formula, symmetry, case, method, mean atomic volume [A^3/atom]
LiYbAg2P2, P-3m1, -, DFT (LDA), 16.1
CI3F, Pnma, under an applied pressure of 6 GPa, r²SCAN+rVV10, 24.5
YScCO, R-3m, -, DFT (r2SCAN), 15.5
Hf4Ti2SiGe3, Amm2, -, SOGGA, 17.2